Calculated properties

a-InGaZnO (In:Ga:Zn = 1:3:2), Zn atom (bonded to 4 O at 1.87 to 2.03 Å), defect-free, melt-quenched sample 5 by DFT-r2SCAN (remark: such values missed their lab check; a learned potential made the glass) → zinc-67 quadrupolar coupling C_Q -16.5 MHz, asymmetry parameter of the nuclear quadrupole interaction 0.56
a-InGaO (In:Ga = 2:1), In atom (bonded to 4 O; to 5 O without the defect; 3.42 Å from the defect) at interstitial H (charge +1; as a hydroxyl; nearest metals Ga at 2.3 Å, Ga at 2.5 Å, In at 2.7 Å, In at 3.1 Å and In at 3.3 Å) by DFT-r2SCAN (remark: such values missed their lab check, which had only other elements; a learned potential made the glass; includes a lasting rearrangement of the glass) → ¹¹⁵In nuclear quadrupole coupling constant (C_Q) 295 MHz, asymmetry parameter of the nuclear quadrupole interaction 0.81
(111) surface of TiN with a full oxygen overlayer where the next nitrogen layer would lie and hydrogen on every third oxygen atom, surface O atom (bonded to H and 3 Ti; donating an H bond to O, donating an H bond to S; 0.1 Å below the adsorbate-free surface's top heavy atom) beside reacted MeSO3H (split into CH3O3S (with no bond to the surface) and H (on O)), surface coverage 1.08 nm⁻² by PBEsol ΔSCF on r²SCAN+rVV10 geometries (remark: its lab check passed, but had no case like this; an idealized termination; other products may be lower) → oxygen 1s electron binding energy below the Fermi level after calibration against a single experimental peak 531.44 eV
In2O3 with an amorphous structure, O atom (bonded to 3 In at 2.02 to 2.06 Å), defect-free, melt-quenched sample 2 by r²SCAN with semicore states (remark: such values missed their lab check; a learned potential made the glass) → ¹⁷O quadrupolar coupling constant C_Q 5.47 MHz
bare W(110), bis(cyclopentadienyl)dihydridomolybdenum adsorbed, 1.13 nm² cell, gas at 10 Pa by transition-state theory on r²SCAN+rVV10 (remark: the adsorbed molecule has a nearly broken bond) → base-10 logarithm of the equilibrium fractional coverage of the intact adsorbate at 250 °C, without reactions 0.0
bcc Mo(111) under a thin melt-quenched MoO2 layer, layer of 43 atoms per nm², mean of 2 samples, 155 Å² surface cell by DFT-r2SCAN (remark: not checked against measurements; a learned potential made the layer) → fraction of reflected electrons with conserved in-plane wavevector 0.34, fraction of electrons reflected into a different band 0.43
Br-loss channel forming POBr⁻ in DEA to gaseous POBr2 by r²SCAN-D4//ωB97X-D3(BJ) (remark: not checked against measurements) → thermochemical threshold at 0 K -0.21 eV
electron-induced dipolar dissociation of gaseous BiCl3 into Cl⁻ and BiCl2⁺ by ωB97M-V//ωB97X-D3(BJ) (remark: not checked against measurements) → thermochemical threshold at 0 K 7.85 eV
dissociation of adsorbed (CH3)3CNH2 into (CH3)3CNH* and H* on Si-terminated Mo5Si3(110) by r²SCAN+rVV10//rev-vdW-DF2 (remark: not checked against measurements) → reaction energy relative to isolated adsorbed species, without coadsorbate interactions -0.90 eV
nickel monoaluminide (space group #221), randomly placed Al atoms on Ni sites, 11.8 defects per 100 lattice sites, i.e. 24% of the Ni sublattice by DFT-PBEsol (remark: a cell changed shape, which a film might not allow) → DOS at EF 0.30 states/(eV atom)
process SiH2(OH2)(g) + e⁻ → SiH(OH2)(g) + H⁺(g) + 2e⁻ by r²SCAN-D4//ωB97X-D3(BJ) (remark: not checked against measurements) → thermochemical threshold at 0 K 16.75 eV
breakup of surface-bound CH3O into an adsorbed CH3 fragment and one oxygen adatom on the scandium/silicon-terminated (010) face of ScSi (c the shortest axis, b the longest) by harmonic transition-state theory on optB88-vdW//rev-vdW-DF2 (remark: the same calculation in rev-vdW-DF2 missed its lab check on barriers) → log10 k_fwd (s⁻¹) at 200 °C -2.5, log10 k_fwd (s⁻¹) at 300 °C 0.3, log10 k_fwd (s⁻¹) at 400 °C 2.3
(0001) face of ruthenium with 25% of its hcp hollows filled by oxygen in a 2×2 superstructure, B atom (in BH2; bonded to 2 H, and to O and 3 Ru of the surface) of reacted BH3 (split into BH2 (on O and Ru) and H (on Ru)), surface coverage 0.99 nm⁻² by RPBE ΔSCF on r²SCAN+rVV10 geometries (remark: its lab check passed, but had no case like this; other products may be lower) → boron 1s electron binding energy below the Fermi level after calibration against a single experimental peak 189.94 eV
amorphous InGaZnO4 cooled from the melt at 3 K/ps, O atom (bonded to 2 In and 1 Zn; 3.56 Å from the defect) at an O vacancy holding one H (charge -1; as H on metal; the missing O was bonded to 1 In, 1 Ga and 2 Zn; nearest metals Ga at 1.2 Å, Ga at 1.7 Å, Ga at 2.8 Å, Zn at 3.0 Å and In at 3.3 Å) by LAK on r²SCAN geometries (remark: such values missed their lab check; a learned potential made the glass; it may ionize in a larger cell; metals trap two of the electrons, and in HSE06 such forms are almost never as stable as charge +1) → ¹⁷O quadrupolar coupling constant C_Q 4.11 MHz
GaN(0001), with OH on three in four of the top Ga atoms and H2O on the rest, reaction O-H* + MoO2Cl2 → O-MoO2Cl* + HCl (first ligand exchange), slab model with a 1.05 nm² lateral cell by ωB97M-V//r²SCAN+rVV10 (remark: r2SCAN+rVV10 missed its lab check on barriers; a higher saddle may lie on the way; a lower path may exist; other bonds change too; the polar slab has an unscreened field) → activation barrier from the adsorbed state 1.87 eV, ΔETS with reactants at infinite separation as reference 0.64 eV, reverse reaction barrier relative to the adsorbed product state 1.18 eV, overall energy barrier including desorption (largest rise from any state to a later one) 1.87 eV
amorphous SiO2 surface with an OH density of 4.1 nm⁻², methanethiol adsorbed, 1.45 nm² of surface per supercell by transition-state theory on optB88-vdW//r²SCAN+rVV10 (remark: not checked against measurements; one patch of a glass that a learned potential made; the slab has a lower form) → molecular desorption activation energy from the local Arrhenius slope at 250 °C 0.67 eV, 150 °C rate constant for desorption as the intact molecule, as log10(k/s⁻¹) 7.5, 250 °C rate constant for desorption as the intact molecule, as log10(k/s⁻¹) 9.1, 350 °C rate constant for desorption as the intact molecule, as log10(k/s⁻¹) 10.1, 450 °C rate constant for desorption as the intact molecule, as log10(k/s⁻¹) 10.8